Computed values

ordered Sn₀.₂₅Si₀.₇₅ (Cm)
functional: r2SCAN meta-GGA
aggregate shear-wave velocity VS: 3.466 km/s
Debye temperature (elastic): 389.5 K

PbSnSSe (Cm), neutral vacant selenium site (Vac_Se) (site 2 of 2), vs. pure elements, 36 atoms/cell
functional: SOGGA11
remark: doubtful: it includes the strain energy of another functional's geometry
energy of formation: 2.27 eV